Simulation summary

* amorphous Si₃N₄ with surface densities of 4.3 NH₂ and 4.3 NH per nm², reaction RuO4 → RuO4* (in which the surface's Si-N bond parts) at a full inhibitor layer of butylamine (bound by BuNH2 → C4H11N*; 1.7 per nm²), less one molecule per cell,, 1.16 nm² supercell: optB88-vdW//r²SCAN+rVV10 (remark: not checked against measurements; its edge-sharing tetrahedra may be unusually reactive; one patch of a glass that a learned potential made; other bonds change too; the slab has a lower form) energy change of reaction from isolated reactants to adsorbed products -0.44 eV
* a-TiO₂ with an OH site density of 4.1 sites/nm², MoO2Cl2 adsorbed on a full inhibitor layer of acetylacetone (enol) (bound by Hacac + OH* → C5H7O2* + H2O; 2.0 per nm²), less one molecule per cell,, in-plane cell area 1.46 nm², pressure of the gas 10 Pa: transition-state theory on HSE06-D3(BJ)//r²SCAN+rVV10 (remark: not checked against measurements; a better pose may have been missed; one patch of a glass that a learned potential made; with estimated vibrations) base-10 logarithm of the equilibrium fractional coverage of the intact adsorbate at 400 °C, without reactions -4.0
* Cl at the Σ11 (113)[1-10] symmetric tilt grain boundary in fcc Cu, one solute atom per 0.85 nm²: r2SCAN (remark: only its sign was checked against measurements) ΔW_sep per solute atom (Rice-Wang), solute at the most stable site of either fracture surface, negative for embrittlement -3.62 eV, change in the Griffith work of interfacial separation due to the solute (most stable site on either fracture surface) -0.68 J/m2
* amorphous InGaZnO4 of low density (4.75 g/cm³), Ga atom (neighbours O at 1.82, 1.82 and 1.88 Å; nearest metal In at 3.14 Å; 1.74 Å from the defect) with the most spin in its sphere at an O vacancy (charge +1; the missing O was bonded to 2 In and 1 Ga; nearest metals Ga at 1.7 Å, In at 2.3 Å, In at 2.3 Å, Ga at 3.3 Å and Zn at 3.3 Å): HSE06 on r²SCAN geometries (remark: a learned potential made the glass; this form is never the stable one in HSE06) s-orbital spin population in the atom's PAW sphere 0.105 electrons, p-projected spin density integrated over the atomic PAW sphere 0.087 electrons, net spin of d character in the atom's projector augmented-wave sphere 0.008 electrons
* decomposition of MoO₂Cl₂* into MoO₂Cl* and Cl* over the Mo/Si-terminated (110) facet of MoSi₂ in its tetragonal phase: r²SCAN+rVV10//rev-vdW-DF2 (remark: this method puts whole depositions too far uphill) reaction energy with each species adsorbed separately 0.14 eV
* reaction Ir(MeCp)(cod)* → Ir(cyclo[CCH2CH2CHCHCH2CH2CH])(MeCp)* + H* on Ir(111) precovered with 0.6 (MeCp) per nm², 1.61 nm² cell, cod: 1,5-cyclooctadiene: rev-vdW-DF2 (remark: this method missed its lab check on clean surfaces' barriers; it binds differently on the clean surface; the clean surface's value is doubtful) transition-state destabilization relative to the clean surface, both energies referenced to the gas (positive = less stable) 0.37 eV
* Y₂Si₂O₇ glass, reaction Y-O + H2O → Y-OH + H-O of one molecule with one Y-O bond, at one 2.31 Å bond picked as typical, with the attacked Y bonded to 7 O, and the leaving O to 1 Si and 2 Y at angles of 87° and 127° to the bond, at the transition state: r²SCAN+rVV10 (remark: a learned potential made the glass; other bonds change too; the highest of 2 saddles; the H passes by way of another atom; the attacked bond doesn't fully break) distance between the attacked Y and the leaving O 3.19 Å, Y–O distance (attacked atom to the molecule's O) 2.28 Å, distance of the transferred hydrogen atom from the molecule's oxygen atom 3.12 Å, internuclear distance r from the migrating H to the leaving-group O 1.01 Å
* (001) CuCl₂, reaction Cu(PMe3)* + PMe3(g) → Cu(PMe3)2* at a top Cu atom (originally bonded to 4 Cl), 1.67 nm² surface cell: rev-vdW-DF2//r²SCAN+rVV10 (remark: not checked against measurements; a lower magnetic state may exist; a state may be metastable; a structure isn't fully relaxed; another spin state is close in energy; includes a change of distant moments; its electronic state is in doubt) ΔE of ligand uptake -1.26 eV
* orthorhombic dinickel silicide, (011) single crystal, transport along [100], fully diffuse surface scattering (p = 0): r²SCAN + a Boltzmann size-effect model (remark: not checked against measurements; its bulk resistivity comes from a calculation that missed its lab check) line resistivity at 295 K (5 nm CD, aspect ratio 1) 35.2 μΩ-cm, line resistivity at 295 K (10 nm CD, aspect ratio 1) 26.5 μΩ-cm, line resistivity at 295 K (20 nm CD, aspect ratio 1) 21.9 μΩ-cm
* substitutional chlorine impurity (Cl_O) in amorphous In-Ga-Zn-O of composition In:Ga:Zn = 1:4:1, O site originally coordinated by Ga (1.91 Å), Zn (1.92 Å) and In (2.44 Å): DD-PBE0 (remark: a learned potential made the glass; not checked against measurements; one site in one model) ΔE for filling V_O with ½Cl₂ (q = 0 → +1, EF = E_CBM, negative if favorable) -2.06 eV, ΔE for filling V_O with ½Cl₂ (q = +2 → +1, EF = E_CBM, negative if favorable) -2.70 eV
* holes self-trapped as a peroxide in the +2 charge state in amorphous gallium zinc oxide (Ga:Zn atomic ratio 5:1), on atoms within a few Å of an O site at the top of the valence band, originally bonded to Ga at 1.86 Å, Zn at 1.96 Å, Zn at 1.97 Å, Ga at 2.14 Å: HISS (remark: a learned potential made the glass; not checked against measurements, and a related check on crystals missed; one site in one model) (2+/0) defect level below the bottom of the conduction band 2.87 eV, (2+/0) defect level above the top of the valence band 1.47 eV
* gas-phase reaction Ir(tfac)3 → Ir(tfac)2 + tfac, tfac: trifluoroacetylacetonato: a collision-limit estimate on PBE0-D3(BJ) (remark: not checked against measurements) upper bound on log10(k∞/s⁻¹) at 200 °C -13.3, upper bound on log10(k∞/s⁻¹) at 300 °C -7.1, upper bound on log10(k∞/s⁻¹) at 400 °C -2.9
* gas-phase reaction RhCp(CO)(PMe3) → RhCp(PMe3) + CO: a collision-limit estimate on CCSD(T)//PBE0-D3(BJ) (remark: not checked against measurements; a ground state's spin is unsure) upper bound on log10(k∞/s⁻¹) at 200 °C -9.4, upper bound on log10(k∞/s⁻¹) at 300 °C -4.5, upper bound on log10(k∞/s⁻¹) at 400 °C -1.1
* Ba2Bi [I4/mmm], r2SCAN structure: LAK + Boltzmann transport with a constant mean free path (remark: not checked against measurements; without dispersion, so weakly bound layers or chains may lie too far apart) Δρ⊥/ρ0 (orbital, averaged over three axes, Bλ = 100 T·nm) 4.9 %, Δρ⊥/ρ0 (orbital, averaged over three axes, Bλ = 1000 T·nm) 110 %, orbital magnetoresistance with field parallel to current (average of three axes, B times mean free path = 100 T nm) 2.7 %, orbital magnetoresistance with field parallel to current (average of three axes, B times mean free path = 1000 T nm) 30 %
* chd adsorbed on Ru(0001), chd: 1,3-cyclohexadiene: r²SCAN+rVV10//rev-vdW-DF2 (remark: the same calculation in rev-vdW-DF2 missed its lab check on binding energies) harmonic ΔG_ads at 200 °C, 10 Pa -1.57 eV, harmonic ΔG_ads at 300 °C, 10 Pa -1.29 eV, harmonic ΔG_ads at 400 °C, 10 Pa -1.01 eV
* isolated slab with 8 metal-atom layers built from bulk P21/c HfO₂ in the (011) orientation, 3 NH₃ adsorbed on each surface per 37 Å² cell: one-shot HSE06 on r²SCAN+rVV10 orbitals and geometries (remark: not checked against measurements; sensitive to the arrangement of H; the k-mesh can miss a band edge) ionisation potential referenced to the higher of the two faces' vacuum levels 4.99 eV, ionization energy of the surface with the lower vacuum level 4.88 eV, χ (face with higher E_vac) 0.85 eV, χ (surface with lower E_vac) 0.74 eV, calculated bandgap (counting any surface states) 4.14 eV
* (2×1) Si(100) with one fluorine atom chemisorbed on each atom of the surface dimers, etch step (*O)2(*SiF)SiF + F2(g) → (*O)2SiF2 + *SiF2 (F2 breaking the Si-Si dimer bond; O inserted in two of its back bonds), 1.18 nm² surface cell: r²SCAN+rVV10 length of the new Si-F bond in the product (shorter of two) 1.56 Å, length of the new Si-F bond in the product (longer of two) 1.59 Å
* gas-phase reaction [Li(OEt)]2 → 2 Li(OEt): ωB97M(2)//PBE0-D3(BJ) (remark: not checked against measurements) ΔH_diss(298 K) 236.8 kJ/mol
* the gas-phase silylation Ni(CH2CHCH2)2 + SiH4 → Ni(CH2CHCH2)(SiH3) + CH3CHCH2: PBE0-D3(BJ)//ωB97X-D3(BJ) (remark: not checked against measurements) molar reaction enthalpy ΔrH at T = 298 K 95.9 kJ/mol
* platinum [Fm3̄m], freestanding 0.39-nm-thick (100)-oriented thin film, d = 2 ML, current parallel to [001], T = 300 K: r²SCAN on rescaled PBEsol geometries (remark: not checked against measurements) ballistic electrical conductance per unit width with a rigid -0.2 eV shift of the Fermi level 5.83 G₀/nm, ballistic electrical conductance per unit width with a rigid -0.1 eV shift of the Fermi level 6.61 G₀/nm, ballistic electrical conductance per unit width with a rigid +0.1 eV shift of the Fermi level 8.94 G₀/nm, ballistic electrical conductance per unit width with a rigid +0.2 eV shift of the Fermi level 8.77 G₀/nm
* an extra Ag atom in amorphous SiO2, charge +2, Fermi level at mid-gap, mean over cells' lowest sites: r2SCAN (remark: not checked against measurements; a learned potential made the glass; an electronic state is unsure) solution energy referenced to bulk Ag 5.75 eV, formation energy with μ_Ag set to the energy of an isolated Ag atom 2.88 eV
* an O vacancy holding one H in amorphous Ga-Zn oxide (Ga:Zn = 1:1), Fermi level at the conduction band minimum, against ½O2 and ½H2: DD-PBE0 (remark: a learned potential made the glass; not checked against measurements; some of its traps are shallow in r2SCAN, and may ionise in a larger cell) formation energy standard deviation among defect sites, charge -1 0.43 eV
* gas-phase ion-pair formation e⁻ + GeCl3(NEt2) → GeCl2(NEt2)⁺ + Cl⁻ + e⁻: PBE0-D3(BJ)//ωB97X-D3(BJ) (remark: not checked against measurements) thermochemical threshold at 0 K 7.41 eV
* hydroxylated ZrO₂(1̄11) in the monoclinic phase, with 4.5 bridging OH/nm², reaction Ru(tmm)(CO)3 → Ru(tmm)(CO)2* + CO (Ru(tmm)(CO)3 = tricarbonyl(trimethylenemethane)ruthenium) at a full inhibitor layer of aniline (bound by aniline + OH* → C6H6N* + H2O; 2.3 per nm²), less one molecule per cell,, in-plane cell area 1.33 nm², pressure of the gas 10 Pa: transition-state theory on optB88-vdW//r²SCAN+rVV10 (remark: not checked against measurements; an unconfirmed saddle; with estimated vibrations) Arrhenius activation energy of the reaction from the adsorbed state at 250 °C 1.82 eV, log10 of the first-order rate constant for reaction of the adsorbed species, in s⁻¹, at 250 °C -4.5, log10 of the reverse rate constant in s⁻¹ at 250 °C 8.3, log10 γ (γ = reaction probability per collision) at 250 °C -11.1
* gaseous In(NH2), name: amidoindium: B2GP-PLYP-D3(BJ)//ωB97X-D3(BJ) (remark: not checked against measurements) ionisation energy (vertical) 8.59 eV, adiabatic ionisation energy 7.86 eV
* reaction RuCp2(g) + 1/2 Si2H6(g) → RuSi(s) + 2 CpH(g) + 1/2 H2(g): RPBE//rev-vdW-DF2 (remark: this method missed its lab check, putting depositions too far uphill) electronic energy change of the reaction, ΔE -1.27 eV, Gibbs free energy change at 200 °C for gaseous reactants and products each at 1 bar -1.95 eV, Gibbs free energy change at 300 °C for gaseous reactants and products each at 1 bar -2.10 eV, Gibbs free energy change at 400 °C for gaseous reactants and products each at 1 bar -2.25 eV
* a-Al₂O₃ with an OH site density of 7.2 sites/nm², reaction C2H5O* + H* → EtOH at a full inhibitor layer of ethanol (bound by EtOH + OH* → C2H5O* + H2O; 5.4 per nm²), 1.11 nm² supercell: transition-state theory on HSE06-D3(BJ)//r²SCAN+rVV10 (remark: r2SCAN+rVV10 missed its lab check on layers' densities and losses; one patch of a glass that a learned potential made; the slab has a lower form) kB T² d ln k_fwd/dT at 250 °C 0.26 eV, log10 of the first-order rate constant of the forward reaction in s⁻¹ at 250 °C 10.4, log10 of the reverse rate constant in s⁻¹ at 250 °C 11.7, Arrhenius activation energy of the gaseous product's desorption step, 250 °C 0.68 eV, log10 of the desorption rate constant of the gaseous product in s⁻¹ at 250 °C 10.4
* bare Ru(0001) surface relative to amorphous HfO₂ with 6.7 OH nm⁻², initial uptake of HfCl4 after the inhibitor benzaldehyde (100 Pa; a layer with a one-molecule gap in each cell wherever it stays), 10 Pa precursor partial pressure: transition-state theory on optB88-vdW//r²SCAN+rVV10 (no better than guessing on published processes) (remark: r2SCAN+rVV10 missed its lab check on sticking probabilities; first steps on ideal surfaces, not a film's selectivity; one patch of a glass that a learned potential made; this approach missed its lab check on selectivity; uptake on HfO2 may be too high; uptake on Ru(0001) may be too high) log10(R_Ru(0001)/R_HfO₂) for uptake at 150 °C 0.0, log10(R_Ru(0001)/R_HfO₂) for uptake at 250 °C -0.9
* isolated system of one neutral potassium atom and one neutral lead atom, spin treatment: unrestricted, state: lowest found: scalar-relativistic r²SCAN ⟨S²⟩ at 0.7 Å 3.76, ⟨S²⟩ at 0.8 Å 3.76, ⟨S²⟩ at 0.9 Å 0.76, ⟨S²⟩ at 1 Å 0.76, ⟨S²⟩ at 1.1 Å 0.76, ⟨S²⟩ at 1.2 Å 0.76
* gaseous Si(NMe2)2(OMe)⁺, singlet, cation of: bis(dimethylamido)(methoxo)silicon: ωB97X-D3(BJ) distance from central Si to ligand N 1.649 Å, R_Si–O 1.578 Å, nitrogen–silicon–nitrogen angle 123 deg, smallest N–Si–O bond angle 116 deg, maximum N–Si–O valence angle 121 deg
* Pca2_1 Hf₀.₅Zr₀.₅O₂ (101) slab in vacuum (10 cation layers), adsorbate-free, polar along c, Hf and Zr ordered in alternate layers: LDA on r²SCAN+rVV10 geometries (remark: not checked against measurements; includes the effect of the field from its faces' net charge) surface excess energy per unit area relative to the parent crystal, averaged over both sides 2.117 J/m2, energy difference E − Em (m: bulk monoclinic P21/c phase) 529.7 meV per cation
* Yb-doped wurtzite GaN with Yb on 8.33% of cation sites, no applied stress, one SQS realization with cell contents Ga₄₄Yb₄N₄₈, uniformly poled (one domain): r²SCAN+rVV10 (remark: not checked against measurements) elastic stiffness coefficient c11 (Voigt notation) 328 GPa, elastic stiffness coefficient c12 (Voigt notation) 137 GPa, elastic stiffness coefficient c13 (Voigt notation) 110 GPa, elastic stiffness coefficient c33 (Voigt notation) 338 GPa, elastic stiffness coefficient c44 (Voigt notation) 88 GPa